## trigonal Ga36PN35 in P3m1
r2SCANh results
computed band gap Eg: 2.72 eV

## tetragonal ordered ZnSe0.75S0.25 in I-42m
hybrid DFT (HSE06) results
computed band gap Eg: 2.67 eV